[r2SCAN] CaAgZn (Imm2): energy width ΔE of the hyperbolic window = 0.00 eV, interband ε2 averaged over 800–2500 nm = 33
[r2SCAN] Zn2Ga6Sn (P4/mmm): EFG tensor eigenvalue Vzz for Zn = -3.04 ×10²¹ V/m², η of the EFG at Zn = 0.00, absolute value of the nuclear quadrupole coupling constant of zinc = 8.96 MHz, highest Zn NQR frequency = 2.69 MHz, EFG tensor eigenvalue Vzz for Sn = 5.57 ×10²¹ V/m², η of the EFG at Sn = 0.00